formula; symmetry; theory; enthalpy of formation [eV atom⁻¹]
LaNi4Sb12; Im-3; r²SCAN; -0.24